DFT results

We ran PBEsol ΔSCF on r2SCAN+rVV10 geometries on a C atom (bonded to 3 H and C; one of 4 alike) of intact adsorbed Hf(OEt)4 on SiO2(101) (α-cristobalite, single SiOH: 4.9 nm⁻²) (coverage = 0.61/nm2) (remark: not checked against measurements; at best metastable, as a reacted form is lower) and found that its core-level C 1s binding-energy shift (relative to C bonded to 3 H and C in gaseous Hf(OEt)4) is -0.28 eV.